Compound	Space group	System	Theory	Remark	Result
trigonal CsW3Cl9	P-3, #147	biaxially strained by +0.8% in the (0001) plane	optB88-vdW	-	calculated energy gap 0.00 eV
trigonal WNbSe2Te2	P3m1, #156	biaxially strained by +1.6% in the (0001) plane	DFT (LDA)	-	calculated energy gap 0.00 eV
calcite-type ScBO3	R-3c	+1.2% shear strain between [0001] and [1-100]	PET-OMat-S (machine-learned potential)	-	strain-induced change in total energy 0.297 meV atom⁻¹; tangential stress 0.784 GPa
CuPt-ordered InAs0.5Sb0.5	-	-	revPBE+D3(BJ)	-	ΔHf -0.03 eV per atom
orthorhombic Zr3V2N5	Immm, #71	-	MACE-MPA-0 (machine-learned potential)	-	lowest optical-branch frequency at the BZ center (negative for an imaginary mode) 106.8 cm-1
ThFe2	Fd-3m	spins ferromagnetic	DFT-r2SCAN	doubtful: it includes the strain energy of another functional's geometry	ΔHf 0.16 eV per atom
Ti3VSi4	Pmmm	+1.2% uniaxial strain along [100]	PET-OMat-S (machine-learned potential)	-	volume per atom 14.3 Å³ per atom
trigonal MgSnN2	P3m1, #156	in the MgGeN2 lattice	DFT-r2SCAN	-	lowest optical-branch frequency at the BZ center (negative for an imaginary mode) 94.70 cm-1